Formula; System; Theory; Remark; E_vac − E_VBM [eV]
GeSe; sheet, +1% biaxial strain in its plane; HSEsol; -; 4.7
W3S4Se2; sheet, +3% uniaxial strain along a shortest lattice vector; HSE06@PBE; doubtful; 5.5
WS2; sheet, +1.5% biaxial strain in its plane; PBE; -; 5.6
Mn2AsPS6; sheet; LDA; doubtful; 5.1